{"formula": "Sn₂GeSi", "sg": "Pm", "case": "(010) face, 10.6 Å film with H-terminated surfaces", "xc": "r²SCAN", "slab thickness between the outermost non-H nuclei [Å]": 8.820, "shortest distance between non-H atoms [Å]": 2.403}
{"formula": "SnGe3", "sg": "R3m", "case": "(11-20) surface, 4.2 Å film, hydrogen-capped", "xc": "r²SCAN", "slab thickness between the outermost non-H nuclei [Å]": 2.157, "shortest distance between non-H atoms [Å]": 2.431}
{"formula": "SiGe", "sg": "P4₁22", "case": "(001) face, 4.2 Å film with H-terminated surfaces", "xc": "PBEsol", "slab thickness between the outermost non-H nuclei [Å]": 2.736, "shortest distance between non-H atoms [Å]": 2.334}
{"formula": "GeSi2", "sg": "Pmna", "case": "(001) surface, 8.3 Å film, hydrogen-capped", "xc": "HSE06", "slab thickness between the outermost non-H nuclei [Å]": 6.904, "shortest distance between non-H atoms [Å]": 2.340}
{"formula": "SnGe₄", "sg": "I4₁/a", "case": "(100) face, 9.2 Å film with H-terminated surfaces", "xc": "r²SCAN", "slab thickness between the outermost non-H nuclei [Å]": 8.415, "shortest distance between non-H atoms [Å]": 2.425}
{"formula": "Ge₅Si", "sg": "C2/m", "case": "(100) face, 11.9 Å film with H-terminated surfaces", "xc": "HSE06", "slab thickness between the outermost non-H nuclei [Å]": 9.980, "shortest distance between non-H atoms [Å]": 2.394}
{"formula": "hexagonal diamond Si", "case": "(101̄1) face, 4.4 Å film with H-terminated surfaces", "xc": "HSE06", "slab thickness between the outermost non-H nuclei [Å]": 3.511, "shortest distance between non-H atoms [Å]": 2.314}
{"formula": "Ge₃Si", "sg": "Pmc2₁", "case": "(010) face, 6.9 Å film with H-terminated surfaces", "xc": "HSE06", "slab thickness between the outermost non-H nuclei [Å]": 4.463, "shortest distance between non-H atoms [Å]": 2.391}
{"formula": "SnSi2Ge3", "sg": "C2/m", "case": "(100) surface, 17.2 Å film, hydrogen-capped", "xc": "r²SCAN", "slab thickness between the outermost non-H nuclei [Å]": 15.69, "shortest distance between non-H atoms [Å]": 2.344}
{"formula": "Si₂GeSn", "sg": "Fmm2", "case": "(010) face, 4.8 Å film with H-terminated surfaces", "xc": "r²SCAN", "slab thickness between the outermost non-H nuclei [Å]": 3.535, "shortest distance between non-H atoms [Å]": 2.406}
{"formula": "SnGe₂", "sg": "Imma", "case": "(110) face, 9.9 Å film with H-terminated surfaces", "xc": "r²SCAN", "slab thickness between the outermost non-H nuclei [Å]": 9.236, "shortest distance between non-H atoms [Å]": 2.442}
{"formula": "Ge2Si", "sg": "C2", "case": "(001) surface, 12.1 Å film, hydrogen-capped", "xc": "HSE06", "slab thickness between the outermost non-H nuclei [Å]": 10.84, "shortest distance between non-H atoms [Å]": 2.336}